Simulation summary

| Formula | System | Method | Remark | Result |
|---|---|---|---|---|
| amorphous Ga-Zn oxide (Ga:Zn = 2:1) | Ga atom (bonded to 4 O; 2.34 Å from the defect) at interstitial H (charge +1; as a hydroxyl; nearest metals Ga at 2.3 Å, Zn at 2.6 Å, Zn at 2.6 Å, Ga at 3.1 Å and Zn at 3.1 Å) | LAK on r2SCAN geometries | such values missed their lab check; a learned potential made the glass | ⁷¹Ga quadrupole coupling C_Q (eQV_zz/h) -16.2 MHz |
| amorphous indium-gallium oxide (1:2 In:Ga) | Ga atom (bonded to 5 O; 2.42 Å from the defect) at an O vacancy (charge +2; the missing O was bonded to 1 In and 2 Ga; nearest metals Ga at 2.1 Å, Ga at 2.4 Å, Ga at 2.8 Å, In at 3.2 Å and Ga at 3.4 Å) | LAK on r2SCAN geometries | such values missed their lab check; a learned potential made the glass; includes a lasting rearrangement of the glass | ⁷¹Ga quadrupole coupling C_Q (eQV_zz/h) -18.7 MHz |
| amorphous gallium-zinc oxide (1:1 Ga:Zn) | Ga atom (bonded to 4 O; 2.74 Å from the defect) at interstitial H (charge +1; as a hydroxyl; nearest metals Ga at 2.4 Å, Zn at 2.6 Å, Ga at 2.7 Å, Zn at 2.9 Å and Ga at 3.1 Å) | LAK on r2SCAN geometries | such values missed their lab check; a learned potential made the glass | ⁷¹Ga quadrupole coupling C_Q (eQV_zz/h) 15.6 MHz |
| amorphous gallium-zinc oxide (5:1 Ga:Zn) | Ga atom (bonded to 4 O; 3.07 Å from the defect) at interstitial H (charge +1; as a hydroxyl; nearest metals Ga at 2.3 Å, Ga at 2.4 Å, Ga at 2.6 Å, Zn at 2.6 Å and Ga at 3.1 Å) | r²SCAN | such values missed their lab check; a learned potential made the glass; the sign means little, as η is near 1 | ⁷¹Ga quadrupole coupling C_Q (eQV_zz/h) -9.5 MHz; η_Q 0.95 |
| a-InGaZnO4 (cooling rate 3 K/ps) | Ga atom (bonded to 5 O; 1.63 Å from the defect) at an O vacancy (charge +2; the missing O was bonded to 3 Ga; nearest metals Ga at 1.6 Å, Ga at 2.1 Å, Ga at 2.7 Å, Ga at 2.7 Å and In at 3.2 Å) | HSE06 on r2SCAN geometries | such values missed their lab check; a learned potential made the glass; includes a lasting rearrangement of the glass | ⁷¹Ga quadrupole coupling C_Q (eQV_zz/h) -11.0 MHz |
| amorphous indium-gallium oxide (1:5 In:Ga) | Ga atom (bonded to 6 O; 3.27 Å from the defect) at an O vacancy holding two H (charge 0; as two H on metals; the missing O was bonded to 1 In and 2 Ga; nearest metals Ga at 2.0 Å, In at 2.0 Å, Ga at 2.4 Å, Ga at 3.0 Å and Ga at 3.2 Å) | r²SCAN | such values missed their lab check; a learned potential made the glass | ⁷¹Ga quadrupole coupling C_Q (eQV_zz/h) -17.6 MHz; η_Q 0.50 |
| Ga2O3 (amorphous) | Ga atom (bonded to 5 O; 2.91 Å from the defect) at an O vacancy with one H 2.9 Å away (charge -1; as H on metal; the missing O was bonded to 3 Ga; the metals nearest to the vacant site are Ga at 1.3 Å, Ga at 1.6 Å, Ga at 2.6 Å, Ga at 3.5 Å and Ga at 3.5 Å) | HSE06 on r2SCAN geometries | such values missed their lab check; a learned potential made the glass; metals trap two of the electrons | ⁷¹Ga quadrupole coupling C_Q (eQV_zz/h) 20.4 MHz |
| amorphous indium-gallium oxide (1:1 In:Ga) | Ga atom (with a share of the trapped electrons; neighbours O at 1.88, 1.95 and 1.99 Å; nearest metal Ga at 2.55 Å; 1.69 Å from the defect) at an O vacancy (charge 0; the missing O was bonded to 1 In and 2 Ga; nearest metals Ga at 1.5 Å, Ga at 1.7 Å, In at 2.3 Å, In at 3.5 Å and In at 3.6 Å) | HSE06 on r2SCAN geometries | such values missed their lab check; a learned potential made the glass | ⁷¹Ga quadrupole coupling C_Q (eQV_zz/h) -20.2 MHz; η_Q 0.23 |